H adatom on Co(0001) by RPBE (remark: the same calculation in r2SCAN+rVV10 missed its lab check on barriers) → minimum activation energy for surface diffusion by hopping 0.160 eV